First-principles data

D0₂₃-ZrAl3(110) (Al-terminated) with an adlayer of I atoms, surface cell area 1.47 nm² by rev-vdW-DF2 (remark: not checked against measurements; the surface itself rearranges; at best metastable in rev-vdW-DF2; may be far too high, as forms that rebuild the surface were set aside) → integral formation energy per adsorbate at 7.5 nm⁻², referred to gaseous I2 -1.40 eV
adlayer of iPr-amd on Al/Cu-terminated θ-CuAl2(101), 1.88 nm² cell, iPr-amd: N,N'-diisopropylacetamidinate by optB88-vdW//rev-vdW-DF2 (remark: not checked against measurements; the surface itself rearranges) → mean formation energy per adsorbate at 2.1 per nm², referenced to CH4(g), NH3(g) and H2(g) 5.29 eV
CH3C adlayer on the Al-terminated NiAl(100) surface, surface cell area 1.0 nm² by RPBE//rev-vdW-DF2 (remark: not checked against measurements; the surface itself rearranges) → average formation energy per adsorbate at a coverage of 9.0 nm⁻², relative to gas-phase CH4 and H2 3.00 eV